Simulation summary

With r2SCAN meta-GGA, we obtain for the (20-1) Mo4 V3 W4 surface in C2/m a WF of 3.97 eV.
Calculations on the (001) surface of HoThNi2 in Amm2 (sites: 2) with RPA, on RPBE's structures yield a RPA adsorption energy of CO of -1.81 eV.
With r2SCAN+rVV10, we obtain for Al1 N3 Si1 Sr1 in Cc a total magnetic moment per atom of 0.00 μB per atom.
Calculations on the (100) rocksalt zirconium(III) nitride surface (sites: 1) with RPA, on RPBE's structures yield a RPA adsorption energy of H of -0.08 eV.
Calculations on the (10-14) surface of Ba3Ru2O9 in R-3m (slab: large) with r2SCAN meta-GGA yield an Ead of H using r²SCAN of -1.74 eV, an Ead of S using r²SCAN of -0.05 eV and an E_ads(H) − E_ads(S) (r2SCAN) of -1.69 eV.
Calculations on Ga1 Si1 Ti6 in P-6m2 with r2SCAN meta-GGA yield a total magnetic moment per atom of 0.00 μB per atom.
With r2SCAN meta-GGA, we obtain for the (010) Cd1 Cu2 S1 Se3 Si1 surface in Cm (remark: on (010), C next to Cd and Cu, H to Se) an energy of dissociatively adsorbed CH4 with adjacent fragments, using the r²SCAN functional of 1.02 eV.
With HSE06 hybrid DFT, we obtain for Cd1 Sb2 Se4 in C2/m a calculated direct gap Eg^dir of 1.64 eV and a bandgap calculated with spin–orbit coupling (SOC) of 1.37 eV.
With QSGW with the vertex, we obtain for rhombohedral Sb2Te3 in R-3m an Eg (QSGW with vertex corrections) of 0.52 eV and a lowest direct QP bandgap (QSGW incl. vertex correction) of 0.52 eV. In experiments on Sb2Te3 (R-3m), the band gap is 0.3 eV (tetradymite, 298 K).
Calculations on Be1 Ca7 Ge16 O40 in P1 with HSE06 hybrid DFT yield a calculated band gap of 4.59 eV.
With GGA-PBEsol, we obtain for C4 Nb3 Zr1 in R-3m a theoretical density of 7.61 g/cm^3, an E_hull (compound itself excluded from the hull) of 13 meV/atom and a density of states at the Fermi level of 0.34 per eV per atom.
Calculations on Ga1 Mg1 O4 V1 in P4122 with r2SCAN+U yield a formation energy of -2.60 eV per atom.
With r2SCAN meta-GGA, we obtain for Ca1 Rh2 Ta1 in P4/mmm a theoretical density of 9.68 g/cm^3, an E_hull (compound itself excluded from the hull) of -19 meV/atom, a cohesive energy (E_coh) of 5.76 eV per atom and a density of states at the Fermi level of 0.68 per eV per atom.
With BEEF-vdW, on RPBE's structures, we obtain for the (011) MnP-type platinum monogermanide surface in Pnma a CO adsorption energy (BEEF-vdW) of -0.47 eV.
Calculations on interstitial oxygen (O_{i}) in MgSiO3 (magnesium metasilicate) in Pbcn with r2SCAN, against HSE06's band edges yield a donor level below the CBM of 5.76 eV, an acceptor charge transition level referenced to the VBM of 2.03 eV and a trap depth of the deepest defect level, relative to the nearest band edge of 3.01 eV.
Calculations on Pd1 Sr1 in Cmcm with r2SCAN meta-GGA yield a formation energy of -0.61 eV per atom.